First-principles data

LAK on r2SCAN geometries gives an O atom (neighbours Zn at 1.94 Å (which has 4 O), Zn at 2.00 Å (4 O), Zn at 2.02 Å (4 O), Zn at 2.15 Å (5 O); 2.38 Å from the defect) with the most spin in its sphere at interstitial H (charge 0; as H on metal; nearest metals Zn at 1.7 Å, Zn at 1.7 Å, Zn at 2.6 Å, Zn at 3.3 Å and Ga at 3.4 Å) in amorphous In-Ga-Zn oxide (In:Ga:Zn = 1:3:6) (remark: a learned potential made the glass; the structure isn't a minimum in HSE06; this form is never the stable one in HSE06) a net s spin on the atom (in its PAW sphere) of 0.006 electrons and a net p spin on the atom (in its PAW sphere) of 0.259 electrons. HSE06-D3//r2SCAN+rVV10 predicts that SF6 adsorbed on chlorinated monoclinic HfO2(-111), with 2.3 terminal Cl and 6.9 bridging Cl per nm² (coverage 0.76 per nm², intact) (remark: not checked against measurements) has an adsorption energy (negative if bound) of -0.27 eV. scalar-relativistic CCSD(T) gives an isolated neutral Cu–Se atom pair (lowest state found, E(AB) − E(A) − E(B)) (remark: not checked against measurements) an interaction energy (0.25 Å apart) of 10066.8 eV, an interaction energy (0.8 Å apart) of 290.9 eV, an interaction energy (0.9 Å apart) of 166.1 eV, an interaction energy (1 Å apart) of 97.79 eV, an interaction energy (1.1 Å apart) of 59.21 eV and an interaction energy (1.2 Å apart) of 36.13 eV. CCSD(T)//ωB97X-D3(BJ) predicts that the loss of CO from RuH$_{2}$(CO)$_{3}$ to give RuH$_{2}$(CO)$_{2}$ in the gas phase (remark: not checked against measurements) has a bond dissociation energy at 0 K of 1.55 eV. RPBE//r2SCAN+rVV10 predicts that the reaction SiH2Cl2(g) → SiH2Cl* + Cl* (dissociative adsorption) at two top atoms that surface each other across a trough (bare Si and bare Si) on Si(110) surface with all other surface sites capped by H (in-plane supercell area 1.25 nm²) (remark: r2SCAN+rVV10 missed its lab check on barriers; a lower path may exist) has an activation barrier (from the adsorbed state) of 0.44 eV, a transition-state energy (relative to the separated reactants) of 0.60 eV, a reverse barrier of 2.13 eV and an overall barrier (largest rise from any state to a later one) of 0.60 eV. r2SCAN on HSE06 geometries gives interstitial H next to interstitial H in alpha-quartz SiO2 (space group P3221) (charge -1, spin 1/2, about C2 symmetry, nucleus: O with 2 Si at 1.60 to 1.61 Å, 2.4 Å from the atom with the most spin, mean of 2 alike) (remark: this charge is never the stable one) a quadrupole coupling eQVzz/h of ¹⁷O of -5.34 MHz and a net spin on the atom (in its Voronoi cell) of 0.009 electrons. PBEsol ΔSCF on r2SCAN+rVV10 geometries predicts that an O atom (in C2H5O; bonded to C, and to W of the surface) of reacted Si(OEt)4 (split into C6H15O3Si (on W) and C2H5O (on W)) on clean W(110) surface (surface coverage 0.88 nm⁻²) (remark: not checked against measurements; other products may be lower) has a core-level O 1s binding-energy shift (relative to O bonded to C and Si in gaseous Si(OEt)4, after adding the adsorbate-free surface's work function) of -1.50 eV. r2SCAN+rVV10 predicts that an Al atom (bonded to 2 C and Cl, and to 3 Cu of the surface) of intact adsorbed AlMe2Cl on clean Cu(111) surface (surface coverage 1.14 nm⁻²) has a bond length Al-C of 1.97 Å, a bond length Al-Cl of 2.28 Å, a shortest bond length Al-Cu (to the surface) of 2.63 Å, a longest bond length Al-Cu (to the surface) of 2.80 Å and a height above the adsorbate-free surface's top heavy atom of 2.3 Å. r2SCAN + dilute-defect thermodynamics predicts that a Si interstitial (Si$_{\mathrm{i}}$) in tetragonal lanthanum silicide LaSi$_{2}$ (space group I4$_{1}$/amd) (remark: not checked against measurements) has an effective formation energy at low temperature (stoichiometric crystal) of 2.63 eV. r2SCAN on r2SCAN+rVV10 geometries gives a free-standing (011) film of 12 cation layers cut from polar orthorhombic (Pca21) Hf0.5Zr0.5O2 (polar axis c, Hf and Zr in alternate planes, with 3 H2O taken up on each face and 1 × (H⁺ taken off on the positive face and H⁺ added on the negative face) per 37 Å² cell) (remark: not checked against measurements; some molecules are loosely bound and turn easily; sensitive to the arrangement of H) a vacuum level at the polarization's positive face minus that at its negative face of 0.03 eV. r2SCAN+rVV10//rev-vdW-DF2 predicts that AlH(CH$_{3}$)Cl adsorbed on the Al/Ni termination of NiAl(110) (remark: the same calculation in rev-vdW-DF2 missed its lab check) has an adsorption energy (negative if bound) of -2.27 eV and a formation energy (against Al(s), CH4(g), HCl(g) and H2(g)) of -2.21 eV. RPBE gives an isolated Ru adatom on Ru(0001) with in-surface Mn at a concentration of 1/4 ML (remark: the same calculation in r2SCAN+rVV10 missed its lab check on metal adatoms; the added element's arrangement is assumed) an adsorption energy from the free atom (negative if bound) of -4.967 eV. r2SCAN+rVV10 on rev-vdW-DF2 geometries predicts that 1H-NbS$_{2}$ monolayer, free-standing, with one top-side S point vacancy and one Zr atom (remark: this method missed its lab check; noisy, as this method makes the sheet falsely magnetic) has a binding energy (at its deepest site, against the free atom, positive if bound) of 7.06 eV, an energy relative to the free atom (at the transition state for passing through) of -4.82 eV, an energy relative to an adatom on the pristine sheet (at its deepest site) of 0.22 eV and an energy relative to an adatom on the pristine sheet (at the transition state for passing through) of 2.46 eV. RPBE//rev-vdW-DF2 predicts that tetragonal Pt-Al compound Pt$_{8}$Al$_{21}$ (space group I4$_{1}$/a) (remark: not checked against measurements) has a harmonic free energy of formation at 200 °C of -0.726 eV/atom, a harmonic free energy of formation at 300 °C of -0.723 eV/atom and a harmonic free energy of formation at 400 °C of -0.719 eV/atom. PBEsol on rescaled r2SCAN geometries predicts that a free-standing 0.45 nm diameter [001] nanowire of Ru2Si (space group Pnma) (9 atoms per repeat, as Ru6Si3) (remark: this method missed its lab check on elements' work functions; partly reconstructed from the ideal cut) has a work function of 4.46 eV. optB88-vdW//rev-vdW-DF2 predicts that the dissociation of SiClOC(CH$_{3}$)(CHC(CH$_{3}$)(O))* into acac* and SiCl* on Si-terminated NiSi$_{2}$(111) (acac: acetylacetonate) (remark: the same calculation in rev-vdW-DF2 missed its lab check) has an activation barrier from the adsorbed reactant of 1.22 eV.